Calculated properties

trigonal Hf3S4Te2 in P-3m1, neutral Te vacancy (VTe), 36-atom cell, from the pure elements by r²SCAN+D3(BJ) -> energy of formation 3.08 eV
hexagonal SnFe3Hf2 in P6_3/mmc, neutral Sn vacancy (VSn), 36-atom cell, from the pure elements by MS-PBEl (remark: doubtful: it includes the strain energy of another functional's geometry) -> energy of formation 3.51 eV